DFT results

Within r2SCAN on r2SCAN+rVV10 geometries, a surface Cu atom (bonded to 9 Cu, and to N of the adsorbate; 0.1 Å above the adsorbate-free surface's top heavy atom; one of 2 alike) beside intact adsorbed N2H4 on bare (111)-oriented copper surface (θ = 1.14 nm⁻²) is found to have a ground-state Bader charge of Cu of 0.13 e and a Bader charge on core-ionised Cu, counting the hole's positive charge of 0.64 e.
Within r2SCAN, a Ti atom (bonded to 4 N at 2.08 to 2.12 Å; 2.1 Å from the defect's centre; 2.1 Å into the electrode from the electrode's outer plane) at an N vacancy (4.2 Å into the electrode from the electrode's outer plane) in a stack of amorphous SiO2 between TiN(001) electrodes with 1.7 more O per nm² (remark: one small model of the interface) is found to have a ground-state Bader charge of Ti of 1.31 e.